- Nb3AsP2 (Imm2): DFT-PBE (remark: doubtful: it includes the strain energy of another functional's geometry) formation energy -0.92 eV per atom
- Ti3Co3Ge2Si (P-62m, No. 189): DFT-PBE (remark: doubtful: it includes the strain energy of another functional's geometry) formation energy -0.65 eV per atom